Task: estimate the r2SCAN result for interstitial oxygen near the interface between amorphous Al2O3 and the underlying amorphous InGa3Zn2O8 (1.2 Å into the amorphous Al2O3 from interface 2, bonded to 1 Ga + 1 O + 1 Zn at charge +2, bonded to 2 Al + 1 Zn at charge -2) (remark: one site in one model; shallow levels aren't counted; includes a wider rearrangement of the stack).
Answer: stable charge state q at E_F = E_V (amorphous InGa3Zn2O8) 0.00 e and equilibrium charge state at E_F = E_C in a-InGa3Zn2O8 -2 e